First-principles data

Calculations on Zr3Ag3Cu2 (space group P-62m) with EAM (force field) (remark: doubtful: it relaxed to a cell whose proportions differ from the given one's by over 8%) yield a stiffness matrix element C44 of 52.86 GPa, a Voigt-Reuss-Hill Poisson ratio ν_VRH of 0.376, a polycrystalline longitudinal elastic wave velocity v_l of 4.456 km/s, a transverse sound velocity v_t of the polycrystalline aggregate of 1.984 km/s and a θ_D from the mean sound velocity of 254.5 K.